Computed values

crystal  space group  method  result
orthorhombic Ca6FeN5  No. 62  DFT (r2SCAN)  density 2.99 g/cm³; energy above competing phases -14 meV/atom; cohesive energy 4.38 eV/atom
trigonal Ca6CBi2  No. 164  DFT (r2SCAN)  density 4.26 g/cm³; energy above competing phases 93 meV/atom; cohesive energy 3.32 eV/atom
Pb3Sn  P4/mmm  r²SCAN+rVV10  density 10.40 g/cm³; energy above competing phases 51 meV/atom; cohesive energy 3.14 eV/atom; states at Fermi level 0.46 per eV per atom
monoclinic YTiO3  No. 4  r²SCAN+U  density 4.73 g/cm³; energy above competing phases 72 meV/atom